Within r2SCAN+rVV10, MgZn2Se3 (Cc) is found to have a share of the equilibrium shape on its main form of face of 33 % and a sphericity of the equilibrium shape of 0.905.
Within r2SCAN, Sc3UN4 (I4/mmm) (remark: 100% if the elements aren't told apart) is found to have a share of the equilibrium shape on its main form of face of 68 %.
HgZnSn2Sb4 (I-4) was studied in r2SCAN+rVV10 (remark: 29% if the elements aren't told apart), where its share of the equilibrium shape on its main form of face equals 23 %.
Within r2SCAN, Pd6AuZn (C2/m) (remark: 68% if the elements aren't told apart) is found to have a share of the equilibrium shape on its main form of face of 35.2 %.
Within r2SCAN+rVV10, Y4Mg3Sn (R-3m) (remark: 65% if the elements aren't told apart) is found to have a share of the equilibrium shape on its main form of face of 34 %.
Within r2SCAN, Y4NiRh3 (Pmmm) (remark: 39% if the elements aren't told apart) is found to have a share of the equilibrium shape on its main form of face of 20 %.
Fe8Co2Ge (C2/m) was studied in r2SCAN (remark: 29% if the elements aren't told apart), where its share of the equilibrium shape on its main form of face equals 16 %.
Sc2Mn3Ir (C2/m) was studied in r2SCAN (remark: 31% if the elements aren't told apart), where its share of the equilibrium shape on its main form of face equals 19 %.
MgZr2N3 (C2/m) was studied in r2SCAN (remark: 100% if the elements aren't told apart), where its share of the equilibrium shape on its main form of face equals 67 %.
ScHf2Sn (Cmcm) was studied in r2SCAN (remark: 41% if the elements aren't told apart), where its share of the equilibrium shape on its main form of face equals 27 %.
Within r2SCAN, HfTi3Ru4 (R-3m) (remark: 42% if the elements aren't told apart) is found to have a share of the equilibrium shape on its main form of face of 23.3 %.
Pd2Cu (Immm) was studied in r2SCAN (remark: 61% if the elements aren't told apart), where its share of the equilibrium shape on its main form of face equals 33 %.
Within r2SCAN, V5Mn6Ga (Immm) (remark: 58% if the elements aren't told apart) is found to have a share of the equilibrium shape on its main form of face of 34 %.
Co4Ir3 (Immm) was studied in r2SCAN (remark: 65% if the elements aren't told apart), where its share of the equilibrium shape on its main form of face equals 38 %.
Within r2SCAN, NbMo (Cmmm) (remark: 55% if the elements aren't told apart) is found to have a share of the equilibrium shape on its main form of face of 37.2 %.
Within r2SCAN, HfTiRu2 (P4/mmm) (remark: 45% if the elements aren't told apart) is found to have a share of the equilibrium shape on its main form of face of 29 %.
LiEu2Mg (P4/mmm) was studied in r2SCAN+rVV10 (remark: 39% if the elements aren't told apart), where its share of the equilibrium shape on its main form of face equals 23 %.
Ta3W6Mo (P21/m) was studied in r2SCAN (remark: 76% if the elements aren't told apart), where its share of the equilibrium shape on its main form of face equals 26 %.
Within r2SCAN, Fe5Ni (Cmmm) (remark: 51% if the elements aren't told apart) is found to have a share of the equilibrium shape on its main form of face of 31 %.
Within r2SCAN, CaLaFeVO6 (Pc) (remark: 37% if the elements aren't told apart) is found to have a share of the equilibrium shape on its main form of face of 20 %.
Fe3Co4Si (I4/mmm) was studied in r2SCAN (remark: 67% if the elements aren't told apart), where its share of the equilibrium shape on its main form of face equals 41 %.
Fe3Co (P4/mmm) was studied in r2SCAN+rVV10 (remark: 36% if the elements aren't told apart), where its share of the equilibrium shape on its main form of face equals 24 %.
Within r2SCAN+rVV10, Ba2ZnIn3 (Cm) (remark: 51% if the elements aren't told apart) is found to have a share of the equilibrium shape on its main form of face of 28 %.
Within r2SCAN, Ta3Tc (P4/mmm) (remark: 54% if the elements aren't told apart) is found to have a share of the equilibrium shape on its main form of face of 39 %.